Simulation summary

The reaction SiH4(g) + Cl* → H* + SiH3Cl(g) (exchange with a surface group; the two bonds swap partners) at a surface Si atom on unrelaxed (coherent) Si0.5Ge0.5(001)-(2×1) layer with the in-plane lattice of Si, −2.0% strain, Cl-terminated surface (2.36 nm² simulation cell) was studied in RPBE//r2SCAN+rVV10 (remark: not checked against measurements; one random arrangement of the alloy), where its energy of adsorption before reaction, with negative values for bound states equals 0.08 eV, its reaction energy after desorption of the gaseous product, relative to the separated reactants equals -0.19 eV, its reaction energy excluding product desorption (separated reactants to adsorbed products) equals 0.67 eV and its product desorption energy equals -0.86 eV. The reaction Si2H6(g) → Si2H5* + H* (dissociative adsorption) at two neighbouring atoms of a step's edge (bare Si and bare Si) on otherwise hydrogen-terminated Si(001) 2x1 surface with non-rebonded SB-type steps (4.73 nm² simulation cell) was studied in rev-vdW-DF2//r2SCAN+rVV10 (remark: not checked against measurements), where its energy of adsorption before reaction, with negative values for bound states equals -0.39 eV and its reaction energy with the separated reactants as the zero of energy, to the product equals -2.46 eV. Within RPBE//r2SCAN+rVV10, the etch step (*NH)2(*O)SiF + CH3F(g) → (*NH)(*O)SiF2 + *NH(CH3) (CH3F breaking the Si-N back bond; NH in place of two of the site's O neighbours) on hydroxylated α-cristobalite SiO2(101) with 4.9 single silanols per nm² (in-plane supercell area: 1.63 nm2) (remark: not checked against measurements) is found to have an energy of adsorption before the reaction step (negative if bound) of -0.11 eV, a reaction energy with the separated reactants as the zero of energy of 0.98 eV and an energy of reaction at the most stable site found, referenced to the separated reactants of 0.45 eV. Within r2SCAN+rVV10, the reaction CCTBA → CO* + C11H10Co2O5* (dissociative adsorption) on bare (0001)-oriented α-Al2O3 substrate (1.37 nm² simulation cell) (remark: not checked against measurements; a more strongly bound state lies off this path) is found to have an energy of adsorption before reaction, with negative values for bound states of -1.56 eV. Within RPBE//r2SCAN+rVV10, the reaction SiH2Cl2(g) → SiH2Cl* + Cl* (dissociative adsorption) at two neighbouring top atoms (bare C and bare C) on otherwise H-covered (000-1) surface of 4H-SiC (0.98 nm² simulation cell) (remark: not checked against measurements; its electronic state is in doubt) is found to have an energy of adsorption before reaction, with negative values for bound states of 0.20 eV. The etch step (*N)2Si(OH)2 + HCOOH(g) → (*N)Si(OCHO)(OH)2 + *NH (HCOOH breaking the Si-N back bond; once the site has reacted with 1 H2O; the site also has a dative bond to *NH2) on β-Si3N4 (0001) slab with 6.0 surface NH2 and 6.0 surface NH per square nanometer (in-plane supercell area: 1.50 nm2) was studied in rev-vdW-DF2//r2SCAN+rVV10 (remark: not checked against measurements), where its energy of adsorption before the reaction step (negative if bound) equals -0.69 eV and its reaction energy with the separated reactants as the zero of energy equals -0.88 eV. Within rev-vdW-DF2//r2SCAN+rVV10, the reaction O-H* + GaEt3 → O-GaEt2* + C2H6 (first ligand exchange) on hydroxylated bixbyite In2O3(111), with 3.4 bridging OH per nm² (1.78 nm² cell) (remark: not checked against measurements) is found to have an energy of adsorption before reaction, with negative values for bound states of -1.26 eV, a reaction energy after desorption of the gaseous product, relative to the separated reactants of -1.88 eV, an energy of the separated products relative to the separated reactants, at the best site found of -2.01 eV, a reaction energy excluding product desorption (separated reactants to adsorbed products) of -2.15 eV and a product desorption energy of 0.27 eV. Within RPBE//r2SCAN+rVV10, the reaction O-H* + Si2Cl6 → O-Si(SiCl3)Cl2* + HCl (first ligand exchange; SiCl3 = trichlorosilyl) on amorphous InGaZnO4 with 6.9×10¹⁴ OH/cm² (1.16 nm² simulation cell) (remark: not checked against measurements; a more strongly bound state lies off this path; one patch of a glass that a learned potential made) is found to have an energy of adsorption before reaction, with negative values for bound states of 0.74 eV.